First-principles data

## YLuGe2O7 (space group C2)
r2SCAN+D3(BJ) results
directionally averaged long-wavelength refractive index: 1.823